{"formula": "amorphous As31Se69", "xc": "r²SCAN+rVV10", "remark": "a learned potential made the glass; its conductivities tend to be high", "300 K min. thermal conductivity (Cahill-Pohl) [W/(m K)]": 0.26, "high-temperature amorphous limit of thermal conductivity (Cahill–Pohl) [W/(m K)]": 0.26, "longitudinal acoustic velocity [km s⁻¹]": 2.14, "transverse sound velocity [km s⁻¹]": 1.14}
{"formula": "a-Ta0.58Pb0.42O1.87", "xc": "r²SCAN+rVV10", "remark": "a learned potential made the glass", "300 K min. thermal conductivity (Cahill-Pohl) [W/(m K)]": 0.52, "high-temperature amorphous limit of thermal conductivity (Cahill–Pohl) [W/(m K)]": 0.54, "longitudinal acoustic velocity [km s⁻¹]": 2.97, "transverse sound velocity [km s⁻¹]": 1.58}
{"formula": "amorphous B60N32Si8 at 2.116 g/cm³", "xc": "r²SCAN+rVV10", "remark": "a learned potential made the glass", "300 K min. thermal conductivity (Cahill-Pohl) [W/(m K)]": 1.6, "high-temperature amorphous limit of thermal conductivity (Cahill–Pohl) [W/(m K)]": 2.5, "longitudinal acoustic velocity [km s⁻¹]": 9.91, "transverse sound velocity [km s⁻¹]": 5.82}
{"formula": "a-Sn0.8In0.2O1.9", "xc": "r²SCAN+rVV10", "remark": "a learned potential made the glass", "300 K min. thermal conductivity (Cahill-Pohl) [W/(m K)]": 0.92, "high-temperature amorphous limit of thermal conductivity (Cahill–Pohl) [W/(m K)]": 1.0, "longitudinal acoustic velocity [km s⁻¹]": 5.03, "transverse sound velocity [km s⁻¹]": 2.58}
{"formula": "a-Hf0.48Nb0.22La0.2Ti0.1O2.01", "xc": "r²SCAN+rVV10", "remark": "a learned potential made the glass", "300 K min. thermal conductivity (Cahill-Pohl) [W/(m K)]": 0.88, "high-temperature amorphous limit of thermal conductivity (Cahill–Pohl) [W/(m K)]": 0.97, "longitudinal acoustic velocity [km s⁻¹]": 4.72, "transverse sound velocity [km s⁻¹]": 2.48}
{"formula": "a-Ge24Sb15Se40Te21", "xc": "r²SCAN+rVV10", "remark": "a learned potential made the glass; its conductivities tend to be high", "300 K min. thermal conductivity (Cahill-Pohl) [W/(m K)]": 0.26, "high-temperature amorphous limit of thermal conductivity (Cahill–Pohl) [W/(m K)]": 0.26, "longitudinal acoustic velocity [km s⁻¹]": 2.27, "transverse sound velocity [km s⁻¹]": 1.21}
{"formula": "a-C-H (40 at.% H, balance C, 1.812 g/cm3)", "xc": "r²SCAN+rVV10", "remark": "a learned potential made the glass", "300 K min. thermal conductivity (Cahill-Pohl) [W/(m K)]": 1.8, "high-temperature amorphous limit of thermal conductivity (Cahill–Pohl) [W/(m K)]": 2.9, "longitudinal acoustic velocity [km s⁻¹]": 9.20, "transverse sound velocity [km s⁻¹]": 4.99}
{"formula": "amorphous B48N39C8H5 at 3.013 g/cm³", "xc": "r²SCAN+rVV10", "remark": "a learned potential made the glass; the glass is under strong stress", "300 K min. thermal conductivity (Cahill-Pohl) [W/(m K)]": 1.9, "high-temperature amorphous limit of thermal conductivity (Cahill–Pohl) [W/(m K)]": 5.0, "longitudinal acoustic velocity [km s⁻¹]": 14.0, "transverse sound velocity [km s⁻¹]": 8.50}
{"formula": "a-Ge23Sb11Se66", "xc": "r²SCAN+rVV10", "remark": "a learned potential made the glass; its conductivities tend to be high", "300 K min. thermal conductivity (Cahill-Pohl) [W/(m K)]": 0.25, "high-temperature amorphous limit of thermal conductivity (Cahill–Pohl) [W/(m K)]": 0.26, "longitudinal acoustic velocity [km s⁻¹]": 2.18, "transverse sound velocity [km s⁻¹]": 1.18}
{"formula": "a-Sb53Se47", "xc": "r²SCAN+rVV10", "remark": "a learned potential made the glass; its conductivities tend to be high", "300 K min. thermal conductivity (Cahill-Pohl) [W/(m K)]": 0.27, "high-temperature amorphous limit of thermal conductivity (Cahill–Pohl) [W/(m K)]": 0.28, "longitudinal acoustic velocity [km s⁻¹]": 2.35, "transverse sound velocity [km s⁻¹]": 1.25}
{"formula": "a-Ge12Sb14Se46Si28", "xc": "r²SCAN+rVV10", "remark": "a learned potential made the glass; its conductivities tend to be high", "300 K min. thermal conductivity (Cahill-Pohl) [W/(m K)]": 0.36, "high-temperature amorphous limit of thermal conductivity (Cahill–Pohl) [W/(m K)]": 0.37, "longitudinal acoustic velocity [km s⁻¹]": 2.86, "transverse sound velocity [km s⁻¹]": 1.64}
{"formula": "a-Ge24Sb15Si16Te45", "xc": "r²SCAN+rVV10", "remark": "a learned potential made the glass; its conductivities tend to be high", "300 K min. thermal conductivity (Cahill-Pohl) [W/(m K)]": 0.31, "high-temperature amorphous limit of thermal conductivity (Cahill–Pohl) [W/(m K)]": 0.31, "longitudinal acoustic velocity [km s⁻¹]": 2.66, "transverse sound velocity [km s⁻¹]": 1.47}